Calculated properties

Within optB88-vdW//rev-vdW-DF2, the reaction Ir(hfac)(CO)2* + H* → Ir(CO)2* + Hhfac* on Ir(100) (Hhfac: hexafluoroacetylacetone (enol), hfac: hexafluoroacetylacetonate) (remark: this method puts whole depositions too far uphill) is found to have a reaction energy (each species adsorbed separately) of -0.53 eV.
Within optB88-vdW//rev-vdW-DF2, the reaction Al(N(CH3)2)(EtCp)* → Al(N(CH3)2)* + (EtCp)* on Al-terminated Ni2Al3(10-11) (remark: this method puts whole depositions too far uphill) is found to have a reaction energy (each species adsorbed separately) of -0.28 eV.
Within ωB97M-V//r²SCAN+rVV10, the ligand transfer F* + AlCl(CH3)2 → CH3* + AlFCl(CH3), which hands CH3 to a top Ga atom (originally bonded to 3 F and 2 O; already with 1 CH3 in place of as many F) on fluorinated β-Ga2O3(010), with 11.6 F per nm² (1.37 nm² cell) (remark: not checked against measurements; the ligand ends on another atom; the surface is metastable, as it has a lower form) is found to have a reaction energy (from the most strongly bound state found to the separated products) of 2.20 eV.
Within rev-vdW-DF2//r²SCAN+rVV10, the reaction F* + SiMe3* → SiMe3F (ligand's removal by a reducing agent's fragment; following SiMe3F → SiMe3* + F*; the grafted Si is bonded to three Ru of the surface) on clean ruthenium (0001) surface (periodic surface cell, 1.01 nm²) (remark: not checked against measurements) is found to have a reaction energy (to the separated products) of 0.27 eV.
The reaction PH2* + H* → PH* + H2(g) (elimination from an adsorbed fragment; the group's H leaves with the other site's H) at neighbouring atoms of two dimers in one row (Ge-PH2 and Ge-H) on otherwise hydrogen-covered germanium (001)-(2×1) surface (periodic surface cell, 2.56 nm²) was studied in RPBE//r²SCAN+rVV10 (remark: not checked against measurements), where its reaction energy (to the separated products, at the best site found) equals 0.99 eV.
Within optB88-vdW//rev-vdW-DF2, H$_{2}$O* decomposition to OH* and H* on the (211) face of rhodium carrying 1.7 acetylacetonate groups per square nanometer (1.78 nm² cell, acac: acetylacetonate) (remark: not checked against measurements) is found to have a reaction energy (each species adsorbed separately) of -0.24 eV.
Within RPBE//r²SCAN+rVV10, the reaction TiCl4 → TiCl3* + Cl* (dissociative adsorption) on clean titanium (0001) surface (periodic surface cell, 1.19 nm²) (remark: not checked against measurements; its electronic state is in doubt; other bonds change too; r2SCAN+rVV10's magnetism here may be an artefact) is found to have a reaction energy (from the separated reactants to the product) of -3.68 eV.
The reaction O-H* + O-GaEt2* → (O)2GaEt* + C2H6 (later ligand exchange; following O-H* + GaEt3 → O-GaEt2* + C2H6; the grafted Ga is bonded to two O of the surface) on amorphous InGaZnO$_{4}$ with 6.9 OH/nm² (periodic surface cell, 1.16 nm²) was studied in RPBE//r²SCAN+rVV10 (remark: not checked against measurements; one patch of a glass that a learned potential made), where its reaction energy (to the separated products) equals -0.59 eV and its reaction energy (to the adsorbed products, before desorption) equals 1.11 eV.
The etch step (*Si)3CH + I(g) → (*Si)3C• + HI(g) (I• taking H) on H-terminated 4H-SiC(000$\bar{1}$), one H per top C atom (0.98 nm^2 surface supercell) was studied in HSE06-D3(BJ)//r²SCAN+rVV10 (remark: not checked against measurements; on the hexagonally stacked one of this polytype's two terraces; without the halogen atom's spin-orbit coupling), where its reaction energy (from the separated reactants to the separated products) equals 1.07 eV.
Within RPBE//r²SCAN+rVV10, the etch step (*O)SiF3 + HF(g) + NH3(g) → *OH + NH3(g) + SiF4(g) (HF breaking the last Si-O back bond, with NH3 as the proton's relay; once the site has reacted with 2 HF) on amorphous SiO2 with 4.1 F per nm² (at the Si that starts bonded to F at 1.56, F at 1.57, F at 1.57 and O at 1.60 Å, whose 1.60 Å bond breaks, 1.45 nm² cell) (remark: not checked against measurements; one patch of a glass that a learned potential made; one site of one small amorphous model; the surface is metastable, as it has a lower form) is found to have a reaction energy (from the separated reactants to the separated products) of -0.66 eV, a reaction energy (from the separated reactants to the adsorbed products, before desorption) of -0.01 eV and a desorption energy of both gaseous products of -0.65 eV.
the reaction Cu(CH3N(CH3)CH2C(CH3)O)(dmap)* → Cu(dmap)* + CH3N(CH3)CH2C(CH3)O* on Al/Cu-terminated θ-CuAl2(101) (dmap: 1-dimethylamino-2-propoxide) was studied in rev-vdW-DF2 (remark: this method puts whole depositions too far uphill; a bond is so stretched that an adsorbate may be little more than its pieces), where its reaction energy (each species adsorbed separately) equals -1.43 eV.
The ligand transfer F* + Al(CH3)3 → CH3* + AlF(CH3)2, which hands CH3 to a top Mg atom (originally bonded to 5 F; already with 1 CH3 in place of as many F) on (110) MgF$_{2}$ (1.58 nm^2 surface supercell) was studied in RPBE//r²SCAN+rVV10 (remark: not checked against measurements; a state may be metastable), where its reaction energy (from the separated reactants to the separated products, in the surface's lowest form found) equals 1.70 eV.
CCCHCC(ad) → CCCCC(ad) + H(ad) on Al/Co-terminated CoAl(110) precovered with 3.3 × 10¹⁴ I atoms/cm² (cell cross-section 0.91 nm^2) was studied in rev-vdW-DF2 (remark: not checked against measurements), where its reaction energy (each species adsorbed separately) equals 0.63 eV.
Within PBE0-D3(BJ) on r²SCAN+rVV10 geometries, the reaction P-O + H2S → P-SH + H-O of one molecule with one P-O bond in BPSG with an atomic ratio B:P:Si = 3:2:14 (modeled as Si$_{28}$B$_{6}$P$_{4}$O$_{75}$) (lowest value found among bonds of this type) (remark: the same calculation in r2SCAN+rVV10 missed its lab check on reaction energies; the glass is a bond-switching model) is found to have a reaction energy (from the free gas and the empty glass, negative if favourable) of -0.08 eV.
Within optB88-vdW//rev-vdW-DF2, the step cyclo[C(CH$_{3}$)(SiH)CHCHCHCH]* → (C5H4CH3)* + SiH* on Si-terminated ZrSi$_{2}$(021) (axes c < a < b) (remark: not checked against measurements) is found to have a reaction energy (each species adsorbed separately) of -0.67 eV.
Within rev-vdW-DF2, the reaction SiHCl3* → SiHCl2* + Cl* on Ni/Si-terminated NiSi(111) precovered with 2.6 PF3 per nm² (1.16 nm² cell) (remark: not checked against measurements) is found to have a reaction energy (each species adsorbed separately) of -1.36 eV.